Crystal, System, Theory, Remark, Result
tantalum adatom layer on the silicon-terminated TaSi2(10-12) surface, slab cell with a surface area of 1.53 nm², rev-vdW-DF2, not checked against measurements, "adsorbate formation energy averaged over the layer, 0.7 nm⁻², taking Ta(s) as the zero of energy for Ta 0.92 eV"
Si(100) (2×1) reconstructed surface with every dimer atom capped by one Cl, "reaction PH2(tBu) → PH(tBu)* + H* (opening one of the surface's Si-Si bonds; PH2(tBu) = (tert-butyl)phosphine), 1.18 nm² slab cell, gas phase at 10 Pa", transition-state theory on optB88-vdW//r2SCAN+rVV10, r2SCAN+rVV10 missed its lab check on sticking probabilities; with estimated vibrations, "log k (base 10, k in s⁻¹) for the surface reaction from the adsorbed state at 250 °C -2.8"
theta-Al2O3, "aluminum vacancy, charge 0, spin 3/2, on the Al site with 4 O at a mean 1.77 Å, about C2 symmetry, nucleus: Al with 6 O at 1.85 to 2.02 Å, 1.9 Å from the atom with the most spin, mean of 4 alike", HSE, the ground state is unsure; the isotropic part lacks core polarization, smallest-magnitude principal value of the ²⁷Al hyperfine tensor -7.22 MHz; intermediate-magnitude principal component of A(²⁷Al) -8.36 MHz; principal ²⁷Al hyperfine coupling of largest magnitude -8.52 MHz
reaction CH3OH* → CH3* + OH* on Ru(0001) precovered with 1.3 (EtCp) per nm², slab cell with a surface area of 1.59 nm², rev-vdW-DF2, not checked against measurements, ΔE_r (each adsorbed species calculated separately) -0.86 eV
"NH2/NH-terminated amorphous Si3N4 (4.3 NH2/nm², 4.3 NH/nm²)", "inhibitor layer of HCOOH (bound by HCOOH + NH2* → CHO2* + NH3), in-plane cell area 1.16 nm²", optB88-vdW//r2SCAN+rVV10, r2SCAN+rVV10 missed its lab check on layers' densities and losses; one patch of a glass that a learned potential made; the slab has a lower form, incremental reaction energy per molecule from 0 to 0.9 molecules per nm² -0.75 eV; incremental reaction energy per molecule from 0.9 to 1.7 molecules per nm² -0.51 eV; incremental reaction energy per molecule from 1.7 to 2.6 molecules per nm² -0.47 eV; incremental reaction energy per molecule from 2.6 to 3.4 molecules per nm² -0.39 eV; incremental reaction energy per molecule from 3.4 to 4.3 molecules per nm² -0.38 eV
AlI3 adsorbed on Al/Rh-terminated RhAl(110), -, rev-vdW-DF2, "some starts fell apart, so it may be short-lived", "ΔE_ZPE upon adsorption 0.01 eV; q_Bader(ads) 0.27 e; work-function difference between the surface with and without the adsorbate, one adsorbate per 1.01 nm² -0.35 eV; ω_max of the adsorbate (harmonic) 326 cm-1"
low-density non-crystalline InGaZnO4 (mass density 4.75 g/cm³), "In atom (bonded to 4 O at 2.03 to 2.16 Å), quenched sample no. 1, free of defects", r2SCAN with semicore states, "such values missed their lab check, which had only other elements; a learned potential made the glass", ¹¹⁵In quadrupolar coupling constant C_Q -400 MHz
"slab model of the orthorhombic Pca21 ZrO2 (011) surface (free-standing, 8 cation layers)", "polar axis c, with 1 × (O²⁻ added on the positive face and O²⁻ taken off on the negative face) per 38 Å² cell", r2SCAN+rVV10, not checked against measurements; it may have no barrier to the lower form; only metastable, mean metal–ligand bond distance ⟨d⟩ in metal layer 7 numbered from the positive polar face 2.132 Å; mean metal–ligand bond distance ⟨d⟩ in metal layer 8 numbered from the positive polar face 2.058 Å